Simulation summary

AsPtSr (#194) / PBEsol + spin-orbit coupling / plasma energy: 4.6 eV / root mean square Fermi speed: 0.55 ×10⁶ m/s / states of both spins at Fermi level: 0.63 per eV per atom / electron phonon coupling lambda: 0.73 / transport electron phonon coupling: 0.86 / phonon energy below which half of the transport coupling lies: 8.7 meV
CaSi₃ (#139) / r²SCAN / plasma energy: 4.6 eV / root mean square Fermi speed: 0.73 ×10⁶ m/s / coupling weighted logarithmic mean phonon energy: 23 meV / coupling weighted root mean square phonon energy: 26 meV / lambda times mean square phonon energy: 360 meV² / phonon energy below which half of lambda lies: 22 meV
Ca₂GePd₃ (#166) / r²SCAN / plasma energy: 4.2 eV / root mean square Fermi speed: 0.68 ×10⁶ m/s / coupling weighted logarithmic mean phonon energy: 13 meV / coupling weighted root mean square phonon energy: 16 meV / lambda times mean square phonon energy: 48 meV² / phonon energy below which half of lambda lies: 14 meV
L10 MnPd (#123) / PBEsol / plasma energy (carriers by spin, each): 1.7 eV / states at Fermi level (carriers by spin, each): 0.085 per eV per atom / electron phonon coupling lambda (carriers by spin, each): 0.048 / transport electron phonon coupling (carriers by spin, each): 0.065
NdCuSb2 (P4/nmm) / r²SCAN / plasma energy: 5.0 eV / root mean square Fermi speed: 0.85 ×10⁶ m/s / states of both spins at Fermi level: 0.32 per eV per atom / electron phonon coupling lambda: 0.43 / transport electron phonon coupling: 0.51 / phonon energy below which half of the transport coupling lies: 13 meV
CuGe₂Zr (#129) / r²SCAN / plasma energy (a): 5.1 eV / plasma energy (c): 3.6 eV
Cu₆GeZn (#187) / r²SCAN / plasma energy: 7.0 eV / root mean square Fermi speed: 0.88 ×10⁶ m/s / states of both spins at Fermi level: 0.29 per eV per atom / electron phonon coupling lambda: 0.30 / transport electron phonon coupling: 0.30 / phonon energy below which half of the transport coupling lies: 15 meV
As₃Rh₄Sr₂Zn (#115) / r²SCAN / plasma energy: 3.6 eV / root mean square Fermi speed: 0.42 ×10⁶ m/s / coupling weighted logarithmic mean phonon energy: 12 meV / coupling weighted root mean square phonon energy: 15 meV / lambda times mean square phonon energy: 140 meV² / phonon energy below which half of lambda lies: 12 meV